Computed values

Task: estimate the r2SCAN+rVV10 result for N (nitrogen) (#167).
Answer: formation energy -0.05 eV/atom

Task: estimate the r2SCAN result for BaRhCuSb2 (#129).
Answer: formation energy -0.69 eV/atom

Q: What does r2SCAN give for Tl6MoO12 (#148)?
A: The formation energy is -1.05 eV/atom.

Task: estimate the r2SCAN result for Zr6IrN (P-1).
Answer: formation energy -0.73 eV/atom